Computed values

[HSE06 hybrid DFT] CdZrO3 [R-3]: computed lowest direct bandgap = 4.96 eV, computed electronic band gap Eg with SOC included = 4.75 eV, theoretical density = 6.30 g cm⁻³, energy above the convex hull of competing phases = 15 meV per atom
[r2SCAN meta-GGA] Lu5Si3C (20-21) surface [P63/mcm]: surface energy per unit area = 1.41 J m-2